Calculations on the (10-11) surface plane of rhombohedral C3 Cr2 Ti2 (space group R-3m) (12.7-Å-thick slab) with DFT-r2SCAN (remark: doubtful) yield a work function of 4.20 eV.

With DFT-r2SCAN, we obtain for the (001) surface plane of tetragonal Nb1 Sn2 (space group I4/mmm) (4.6-Å-thick slab) a work function of 4.28 eV.

With DFT (LDA), we obtain for the (100) surface plane of monoclinic Bi2 In3 Sr2 (space group C2/m) (11.2-Å-thick slab) a work function of 3.58 eV.

With DFT-r2SCAN, we obtain for the (110) surface plane of cubic Au1 Zn2 Zr1 (space group F-43m) (11.4-Å-thick slab) a work function of 4.31 eV.

Calculations on the (101) surface plane of tetragonal V1 W1 (space group P4/nmm) (8.2-Å-thick slab) with DFT-PBEsol yield a work function of 4.29 eV.

With r²SCAN+SOC, we obtain for the (110) surface of Ti4AuZn (space group P4/mmm) (6.4 Å film) a work function of 4.24 eV.

With DFT-PBEsol, we obtain for the (11-20) surface plane of hexagonal Bi1 In1 Ni3 (space group P-6m2) (6.4-Å-thick slab) a work function of 4.45 eV.

Calculations on the (100) surface of La3Fe2B2N3 (space group I4/mmm) (3.6 Å film) with DFT-HSE06 yield a work function of 2.35 eV.

With rVV10, we obtain for a two-dimensional (2D) nanosheet of hexagonal As1 Co2 Te2 (space group P6$_{3}$/mmc) (2 layers thick) a work function of 4.78 eV.

Calculations on the (110) surface plane of tetragonal Cu1 Ni4 (space group I4/m) (7.8-Å-thick slab) with vdW-DF-cx yield a work function of 4.16 eV.

With HISS, we obtain for the (010) surface plane of orthorhombic Ca2 Ge1 In2 Sr1 (space group Cmcm) (5.8-Å-thick slab) a work function of 2.83 eV.

With DFT-HSE06, we obtain for the (110) surface plane of tetragonal Al3 Pt2 Rh1 (space group P4/mmm) (6.2-Å-thick slab) a work function of 4.98 eV.